First-principles data

The reaction Ru(tmm)(CO)3 → Ru(tmm)(CO)2* + CO (Ru(tmm)(CO)3 = tricarbonyl(trimethylenemethane)ruthenium) at a full inhibitor layer of butylamine (bound by BuNH2 → C4H11N*; 1.7 per nm²), less one molecule per cell, on a-Si₃N₄ with 4.3 NH₂/nm² and 4.3 NH/nm² (1.16 nm² cell, gas at 10 Pa) was studied in transition-state theory on r2SCAN+rVV10 (remark: not checked against measurements; a lower path may exist; an unconfirmed saddle; its edge-sharing tetrahedra may be unusually reactive; one patch of a glass that a learned potential made; other bonds change too; the slab has a lower form; the top may be a constrained point on the way into the layer; with estimated vibrations), where its activation energy for reaction out of the adsorbed state from the Arrhenius equation at 250 °C equals 1.57 eV, its log10 of the pre-exponential factor for the reaction from the adsorbed state in s⁻¹ at 250 °C equals 13.3, its base-10 logarithm of the unimolecular rate constant from the adsorbed state in s⁻¹ at 250 °C equals -1.8, its log10 of the rate constant of the reverse reaction in s⁻¹ at 250 °C equals 4.7 and its lg of the reactive collision probability at the surface at 250 °C equals -13.3.
The reaction O-H* + Ta(NMe2)5 → O-Ta(NMe2)4* + HNMe2 (Ta(NMe2)5 = pentakis(dimethylamido)tantalum) at a full inhibitor layer of acetic acid (bound by AcOH + OH* → C2H3O2* + H2O; 3.4 per nm²), less one molecule per cell, on a-SiO₂ (4.1 OH/nm²) (1.45 nm² cell, gas at 10 Pa) was studied in transition-state theory on r2SCAN+rVV10 (remark: not checked against measurements; from a constrained structure, not a true saddle; one patch of a glass that a learned potential made; the slab has a lower form; with estimated vibrations), where its activation energy for reaction out of the adsorbed state from the Arrhenius equation at 250 °C equals 0.21 eV, its log10 of the pre-exponential factor for the reaction from the adsorbed state in s⁻¹ at 250 °C equals 12.7, its base-10 logarithm of the unimolecular rate constant from the adsorbed state in s⁻¹ at 250 °C equals 10.8 and its lg of the reactive collision probability at the surface at 250 °C equals -4.4.